Simulation summary

Li3BrICl (space group Cc)
functional: r2SCAN+D3(BJ)
remark: doubtful: it includes the strain energy of another functional's geometry
enthalpy of mixing ΔH_mix from the Imm2 end members Li3BrI2 and Li3BrCl2: 8.351 meV/atom

Li6Br2ICl3 (space group P1)
functional: HSE06
remark: doubtful: it includes the strain energy of another functional's geometry
enthalpy of mixing ΔH_mix from the Imm2 end members Li3BrI2 and Li3BrCl2: 8.371 meV/atom